{"compound": "CaIn3Ge4", "space_group": "Pc", "method": "r²SCAN", "density [g/cm³]": 5.66, "energy above competing phases [meV/atom]": 44, "cohesive energy [eV/atom]": 3.29, "states at Fermi level [per eV per atom]": 0.20}
{"compound": "MnRuIrSi", "space_group": "F-43m", "method": "r²SCAN", "lead of parallel spins over the best other order [meV per magnetic atom]": -5}